Computed values

1. RuGaCl$_{6}$ (R$\bar{3}$): r2SCAN average volume per atom 21 Å³/atom